| Compound | System | Theory | Remark | Result |
|---|---|---|---|---|
| Sb substituting for Si at the coincidence interface of tetragonal MoSi2(110) with bcc Ta(110) | 1 solute per 1.06 nm², 3:7 surface unit cell match, twist angle 24.7°, Ta strain 1.4% and -3.1% | r2SCAN | not checked against measurements; an idealized interface, with no sites tried inside the Ta; the conductor would break within itself first | energy to segregate from a substitutional site in bulk MoSi2 to the Ta fracture surface (negative if bound) -3.06 eV |
| P_Mo at the metastable coincidence interface of tetragonal MoSi2(110) with O-terminated α-quartz SiO2(0001) | one solute per 1.59 nm² of interface, lattice-matched at 9:7 surface cells with a 19° twist, mismatch strain of 4.4% and 4% taken up by SiO2 | r2SCAN | not checked against measurements; an idealized interface, with no sites tried inside the SiO2; the partner has distorted; the clean interface may be only metastable; the host has moments that may be an artifact; the conductor would break within itself first; the fracture surfaces are metastable; the bare oxygen-rich face may have a lower form | substitutional-solute segregation energy to the MoSi2 fracture surface from bulk MoSi2 (negative for favorable segregation) -7.38 eV |